Simulation summary

Crystal & Symmetry & Case & Theory & Remark & Result \\
\hline
MoP & P$\bar{6}$m2, no. 187 & freestanding [10$\bar{1}$0]-oriented nanowire, 1.2 nm in diameter,, 44 atoms per repeat, as Mo22P22 & r²SCAN & magnetic here, unlike the bulk, perhaps spuriously; functionals differ widely on its moments & N(E$_{F}$) 0.589 states/(eV atom) \\
H/AlN(0001) (top Al atoms 3/4 OH, 1/4 H$_{2}$O) & - & coverage 1.00 per nm² & r²SCAN+rVV10 & the program warned about an electronic state; a self-trapped state could be lower; the gap nearly closes, so it's sensitive to the cell and method; the slab has an unscreened polarization field; the surface is metastable, as it has a lower form; a bond of the surface opens & net Bader charge of the adsorbate 0.58 e; E$_{vac}$(after adsorption) − E$_{vac}$(before adsorption) -3.24 eV; adsorbate spin magnetic moment from Hirshfeld partitioning (absolute value) 0.01 Bohr magnetons \\
polar orthorhombic (Pca21) ZrO2 with Ga on 6.25% of the cation sites and F on 3.12% of the anion sites & - & stress-free, one quasi-random Zr30Ga2O62F2 cell, uniform polarization reversal with the polar and spacer layers swapping roles & r²SCAN+rVV10 & this method missed its lab check; real films switch at far lower fields & E$_{c}$,int from the path's maximum slope, forward direction 8.7 MV/cm; intrinsic coercive field from the maximum slope of the switching path, backward 4.0 MV/cm \\
La$_{2}$Sn$_{5}$ & Cmmm, no. 65 & r2SCAN structure, axes a < c < b & HSE06 & - & specific Sharvin conductance, (001) plane 0.303 ×10¹⁵ S/m²; specific Sharvin conductance, (100) plane 0.332 ×10¹⁵ S/m²; specific Sharvin conductance, (010) plane 0.196 ×10¹⁵ S/m²; specific Sharvin conductance, (110) plane 0.330 ×10¹⁵ S/m²; specific Sharvin conductance, (101) plane 0.305 ×10¹⁵ S/m²; specific Sharvin conductance, (011) plane 0.302 ×10¹⁵ S/m² \\
aqueous conversion of [Pb(C5H7O2)(H2O)3]⁺ (roughly square pyramidal, singlet, ligand bound by 2 carbonyl O) to [Pb(C5H7O2)(H2O)2]⁺ (seesaw, singlet, ligand bound by 2 carbonyl O) & - & balanced by liquid water; ligand, in any protonation state: acetylacetonate & ωB97M-V/SMD//B3LYP-D4 with no outer waters & not checked against measurements & ΔG° at 25 °C -6.9 kJ/mol \\
W & Im$\bar{3}$m, no. 229 & migration of the hydrogen interstitial, at the highest saddle for diffusion in three dimensions, H next to 3 W & r²SCAN & - & lower H vibrational frequency ħω normal to the jump path in a rigid host lattice 189 meV; higher vibrational energy ħω of H perpendicular to the migration path (host atoms fixed) 261 meV \\
InGaZnO$_{4}$ (amorphous, low density, 5.24 g/cm³) & - & O atom (bonded to 1 In, 1 Ga and 1 Zn at 1.85 to 2.08 Å), defect-free, quenched sample 6 & r²SCAN with semicore states & such values missed their lab check; a learned potential made the glass & C_Q (e²qQ/h) of ¹⁷O 5.04 MHz \\
non-crystalline Al$_{2}$O$_{3}$ with 7.2 surface OH groups per square nanometer & - & AsH3 adsorbed, 1.11 nm² cell & r²SCAN+rVV10 & one patch of a glass that a learned potential made; the slab has a lower form & shortest adsorbate–surface As–H distance (As of the adsorbate, H of the surface) 2.66 Å; net Bader charge on the adsorbed molecule 0.03 e \\
threefold-coordinated As with a dangling bond, bonded to one As, one Ga and one In, near the interface of Al$_{2}$O$_{3}$ on the As-terminated In$_{0.5}$Ga$_{0.5}$As(001) surface & - & 1.4 Å into the In0.5Ga0.5As from interface 2, the lower As-terminated (001) face of In0.5Ga0.5As against Al2O3, total charge 0, reaction: among the atoms of As• + HF, a step that breaks As-H and forms As-H & r²SCAN & one path at one site in one model; a more direct path may be much lower; more than one step, with one saddle converged; the products have a lower arrangement; only H's modes are counted; not checked against measurements & forward-barrier shift from zero-point motion with hydrogen -0.111 eV; ZPE correction to the forward barrier (D) -0.079 eV; zero-point vibrational energy correction to the reverse activation barrier, ordinary hydrogen (¹H) -0.108 eV; ΔZPE of the reverse barrier with deuterium -0.076 eV; change in reaction energy due to zero-point energy, for hydrogen -0.004 eV; zero-point energy contribution to ΔE of reaction, with deuterium -0.003 eV \\
gaseous ZnHBr⁻ & - & doublet, anion of: bromohydridozinc & ωB97X-D3(BJ) & - & harmonic wave number ν̃ of vibration 1 of 3 in order of increasing energy 194 1/cm; harmonic wave number ν̃ of vibration 2 of 3 in order of increasing energy 437 1/cm; harmonic wave number ν̃ of vibration 3 of 3 in order of increasing energy 1513 1/cm \\
Si & Fd$\bar{3}$m, no. 227 & 90° Shockley partial dislocation with an H interstitial, Burgers vector 1/6⟨112⟩, line along ⟨110⟩, glide plane (111), core structure: glide set, with the double-period reconstruction, one defect per 15.4 Å of line & HSE06 on r²SCAN geometries & not checked against measurements & ground-state charge of the core-segregated defect with E$_{F}$ at the middle of the band gap 1 e; thermodynamically stable defect charge state in bulk, midgap Fermi level 1 e; (+1/0) transition level above the bulk valence band maximum for the defect at the dislocation core 0.64 eV; (0/-1) transition level above the bulk valence band maximum for the defect at the dislocation core 0.83 eV; charge transition level ε(+1/-1) in the bulk, relative to the VBM 0.81 eV \\
clean Mo(110) & - & reaction Mo(CO)6 → Mo(CO)5* + CO* at a full inhibitor layer of pyridine (bound by pyridine → C5H4N* + ½ H2; 4.6 per nm²), less one molecule per cell,, 1.54 nm² cell & r²SCAN+rVV10 & not checked against measurements; the top may be a constrained point on the way into the layer & E$_{TS}$ relative to the separated reactants -0.55 eV; inhibitor-induced shift in transition-state energy (inhibited minus uninhibited surface, each at its best site) 4.76 eV \\
ε-TaN(10$\bar{1}$1) surface reaction Ta(NH)F$_{2}$(ad) + H(ad) → Ta(NH)F(ad) + HF(ad) (N termination) & - & - & rev-vdW-DF2 & this method missed its lab check; freeing the products takes more than this barrier; only an estimate, as no saddle converged; a reactant or product has no intact minimum & E$_{a}$ relative to separately adsorbed reactants 2.89 eV \\
B20 CoSi & P213 & r2SCAN structure & LAK + Boltzmann transport with a constant mean free path & not checked against measurements & transverse orbital magnetoresistance Δρ/ρ at Bλ = 100 T nm (averaged over three axes) 1.6 %; transverse orbital magnetoresistance Δρ/ρ at Bλ = 1000 T nm (averaged over three axes) 69 %; orbital magnetoresistance with field parallel to current (average of three axes, B times mean free path = 100 T nm) 0.27 %; orbital magnetoresistance with field parallel to current (average of three axes, B times mean free path = 1000 T nm) 5.0 % \\
an isolated pair of neutral Cu and Os atoms & - & lowest electronic state found, spin-unrestricted & scalar-relativistic r²SCAN & - & ⟨S²⟩ at 0.35 Å 0.76; ⟨S²⟩ at 0.4 Å 0.76; ⟨S²⟩ at 0.45 Å 0.76; ⟨S²⟩ at 0.5 Å 0.76; ⟨S²⟩ at 0.6 Å 1.17; ⟨S²⟩ at 0.7 Å 0.78 \\
clean Cu(111) & - & Hf(NO3)4 adsorbed on a full inhibitor layer of acetic acid (bound by AcOH → C2H3O2* + ½ H2; 6.7 per nm²), less one molecule per cell,, 1.48 nm² cell & transition-state theory on r²SCAN+rVV10 & not checked against measurements; with estimated vibrations & k$_{B}$ T² d ln k$_{des}$/dT for molecular desorption at 250 °C 0.76 eV; log10(A$_{des}$ / s⁻¹) for molecular desorption at 250 °C 17.7; common logarithm of k$_{des}$ in s⁻¹ for the molecularly adsorbed species leaving intact at 150 °C 8.6; common logarithm of k$_{des}$ in s⁻¹ for the molecularly adsorbed species leaving intact at 250 °C 10.3; common logarithm of k$_{des}$ in s⁻¹ for the molecularly adsorbed species leaving intact at 350 °C 11.5 \\
gas-phase reaction e + Zn(O$_{2}$CH)$_{2}$ → Zn(O$_{2}$CH)⁻ + O$_{2}$CH (dissociative attachment, rearranged anion) & - & - & PBE0-D3(BJ)//ωB97X-D3(BJ) & not checked against measurements & thermodynamic energy threshold E$_{thr}$ at 0 K 2.39 eV \\
elementary step NH$_{3}$* + I* → NH$_{2}$* + HI* on Co(0001) & - & - & RPBE//rev-vdW-DF2 & not checked against measurements & reaction energy for separately adsorbed reactants and products 2.12 eV \\
amorphous gallium zinc oxide with an atomic Ga:Zn ratio of 2:1 & - & H atom (neighbours Ga at 1.55 Å (which has 3 O); nearest O at 2.64 and 2.69 Å; H at 2.20 Å) at an O vacancy holding two H (charge 0; as two H on metals; the missing O was bonded to 3 Ga; nearest metals Ga at 1.9 Å, Ga at 2.0 Å, Ga at 2.4 Å, Ga at 3.3 Å and Ga at 3.4 Å) & HSE06 on r²SCAN geometries & such values missed their lab check, which had only other elements; a learned potential made the glass & C_Q (e²qQ/h) of ²H 0.078 MHz; asymmetry parameter η of the electric field gradient tensor 0.10 \\
4-layer stack of BN in Ab Bc Ab Bc stacking & - & sites lettered from the bottom, anions in capitals & rev-vdW-DF2 with spin-orbit coupling & not checked against measurements & CBM weight on layer 1 from the bottom 8 %; CBM weight on layer 2 from the bottom 49 %; CBM weight on layer 3 from the bottom 29 %; CBM weight on layer 4 from the bottom 13 % \\
HNEt2 adsorbed on α-cristobalite SiO2(101) with 4.9 single silanols per nm² & - & coverage 0.61 per nm², reacted: C4H12N (with H from the surface, unbound) & HSE06-D3//r²SCAN+rVV10 & the same calculation in r2SCAN+rVV10 missed its lab check; other products may be lower & ΔE$_{ads}$, reactive, from the gas phase (exothermic < 0) -1.01 eV \\
N at the (10-11)[1-210] symmetric tilt grain boundary in hcp Ru & - & one solute atom per 0.66 nm² & r²SCAN & only its sign was checked against measurements & free-surface minus interface segregation energy per solute atom (Rice-Wang, negative = embrittling), with the most stable site on either fracture surface -2.29 eV; change in ideal work of separation per area, solute in its most stable free-surface site on either side -0.56 J/m^2 \\
GaF3(01-12) at its fivefold site & - & reaction Ga(TMEDA)* + 3 F* → Ga vacancy + GaF3(TMEDA)(g) (TMEDA = tetramethylethylenediamine) at a top Ga atom (originally bonded to 5 F), 2.01 nm² cell & HSE06-D3(BJ)//r²SCAN+rVV10 & not checked against measurements & energy to desorb the etch product 5.02 eV \\
monoclinic HfO$_{2}$ & P2$_{1}$/c, no. 14 & chromium atom occupying a hafnium lattice site, charge -2, spin 2, about C1 symmetry, nucleus: O with 3 Hf at 2.06 to 2.15 Å, 2.71 Å from the atom with the most spin & r²SCAN on HSE06 geometries & the sign means little, as η is near 1 & C$_{Q}$(¹⁷O) -0.74 MHz \\
lone molybdenum adatom on a pseudomorphic Pt monolayer film on Ir(111) & - & - & RPBE & not checked against measurements; functionals disagree on its spin; the added element's arrangement is assumed & adatom migration barrier for hopping in the most favourable direction 0.147 eV \\
Re & P63/mmc & H trapped at a vacancy, vacancies in equilibrium, under 1 bar of H2, if no compound forms & RPBE on rescaled r²SCAN geometries & not checked against measurements & log10 of the equilibrium concentration of dissolved H in atoms per host atom at 100 °C -43.5; log10 of the equilibrium concentration of dissolved H in atoms per host atom at 400 °C -25.6; log10 of the equilibrium concentration of dissolved H in atoms per host atom at 800 °C -17.2 \\
surface reaction ScCl* → Sc* + Cl* on the Al/Sc-terminated Al$_{3}$Sc(111) surface & - & - & harmonic transition-state theory on RPBE//rev-vdW-DF2 & the saddle has no imaginary mode on a rigid slab & log₁₀ of the forward rate constant k$_{f}$ (s⁻¹) at 200 °C 1.3; log₁₀ of the forward rate constant k$_{f}$ (s⁻¹) at 300 °C 3.3; log₁₀ of the forward rate constant k$_{f}$ (s⁻¹) at 400 °C 4.7; log10 of the reverse rate coefficient in s⁻¹ per surface site at 300 °C, for unit coverages of the reacting species 12.5 \\
gas-phase reaction AlH2(NiPr2) → AlH3 + iPrN=CMe2 & - & - & PBE0-D3(BJ) & - & absolute wavenumber of the transition state's imaginary normal mode 595 1/cm; d(C-H) of the breaking bond in the transition state 1.756 Å; d(Al-N) of the breaking bond in the transition state 1.960 Å; forming Al-H bond length in the transition state 1.684 Å \\
intermediate of the gas-phase abstraction RuCl2(CO)3 + H → RuCl(CO)3 + HCl & - & doublet, with both the old and the new bonds, off the path & ωB97X-D3(BJ) & - & ΔS with respect to the free reactants at 298 K and 1 bar -84.4 J/(mol K); internuclear distance R(Cl–H) of the additional bond between the two reactant fragments 2.00 Å; Cl-H Mayer bond order (extra bond between the reactants) 0.17; Hirshfeld partial charge summed over the first reactant's atoms -0.11 e; total spin population on the atoms of the first reactant 1.00 \\
hydroxylated monoclinic ZrO2(-111), with 4.5 bridging OH per nm² & - & reaction Ru(tmm)(CO)3 → Ru(tmm)(CO)2* + CO (Ru(tmm)(CO)3 = tricarbonyl(trimethylenemethane)ruthenium) at a full inhibitor layer of 3-hexyne (bound by hexyne + H* → C6H11*; 3.0 per nm²), less one molecule per cell,, 1.33 nm² cell & r²SCAN+rVV10 & not checked against measurements; the reference layer relaxed to a lower form & E(adsorbed products) − E(separated reactants) 1.10 eV \\
La,Mo co-doped antipolar orthorhombic Pbca HfO$_{2}$ with 12.5% La and 6.25% Mo on the cation sites & - & stress-free, one quasi-random Hf26La4Mo2O64 cell & r²SCAN+rVV10 & - & effective coordination number of lanthanum 6.9; mean La bond length 2.381 Å; effective coordination number of hafnium 6.6; mean Hf bond length 2.136 Å; effective coordination number of molybdenum 5.6; mean Mo bond length 1.929 Å \\
SiGe & F-43m & recoiling Ge atom, bonded to 4 Si, 144-atom cell at 0 K, kicked along [0.32 -0.48 1], 26° from pointing at a bonded neighbour, on a line that passes 1.1 Å from the Si atom 2.2 Å ahead, one trajectory after a recoil of 17.2 eV & PBEsol on r²SCAN geometries & not checked against measurements & stored defect energy after relaxation 5.49 eV \\